First-principles data

Calculations on K2TiO2F2 [Fmm2, #42] with r2SCAN+rVV10 yield a heat of formation of -3.1 eV/atom.

With r2SCAN+rVV10, we obtain for Y2NiPo6 [Amm2, #38] a bandwidth of hyperbolic dispersion of 1.40 eV, a C*ab of 5, a lightness L* of 78, a redness (a*) of -1, a CIELAB yellow-blue coordinate b* of 4 and a minimum ħω_p over polarizations of 0.56 eV.